DFT results

Cu2NiTcO4 in P-1
functional: r2SCAN+U
theoretical density: 6.39 g/cc
energy relative to competing phases: 6 meV/atom

Sc2RhTe6 in P-31m
functional: r2SCAN+D4
ΔE_f: -0.79 eV/atom

InAlCl4 in P212121
functional: r²SCAN
theoretical bandgap: 4.31 eV

V2Ga5(001) slab in P4/mbm
functional: r2SCAN+rVV10
specific surface energy: 1.85 J m⁻²